formula & space group & theory & formation energy [eV/atom] \\
\hline
Na2NbO3F & P4/nmm & r²SCAN & -2.75 \\